First-principles data

Within HSEsol, Cu2Y2Te [P-6m2] is found to have a density of states within about 0.2 eV of the Fermi level of 0.523 states/eV per atom.
Within AM05, Zr2CS MAX phase [P63/mmc] (+1.5% biaxial strain in the (10-10) plane) is found to have a density of states within about 0.2 eV of the Fermi level of 0.214 states/eV per atom.
Sr2CuO4 [I4/mmm] (at 16 GPa) was studied in WC, where its density of states within about 0.2 eV of the Fermi level equals 0.344 states/eV per atom.
GaIr2Sr2Si [P4mm] (on the lattice of Sr2Ir2GaGe) was studied in r²SCAN, where its density of states within about 0.2 eV of the Fermi level equals 0.456 states/eV per atom, its Drude plasma energy (mean over directions) equals 3.161 eV, its Drude plasma energy (in the basal plane) equals 3.121 eV, its Drude plasma energy (along c) equals 3.240 eV, its resistivity times mean free path, ρλ (mean over directions) equals 22.26 10⁻¹⁶ Ω m² and its resistivity times mean free path, ρλ (in the basal plane) equals 22.44 10⁻¹⁶ Ω m².
Within HSE03, PtSb2 [Fm-3m] is found to have a density of states within about 0.2 eV of the Fermi level of 0.296 states/eV per atom.
Cu4PtTa [F-43m] was studied in HSE, where its density of states within about 0.2 eV of the Fermi level equals 0.382 states/eV per atom.
HfNbC2 [P-6m2] was studied in GGA-PBEsol, where its density of states within about 0.2 eV of the Fermi level equals 0.274 states/eV per atom, its mean Fermi velocity equals 6.031 10⁵ m/s, its Drude plasma energy (mean over directions) equals 4.576 eV, its Drude plasma energy (in the basal plane) equals 3.370 eV, its Drude plasma energy (along c) equals 6.332 eV and its resistivity times mean free path, ρλ (mean over directions) equals 15.33 10⁻¹⁶ Ω m².
GaV6Sb [Pm-3] was studied in optB86b-vdW, where its density of states within about 0.2 eV of the Fermi level equals 1.647 states/eV per atom.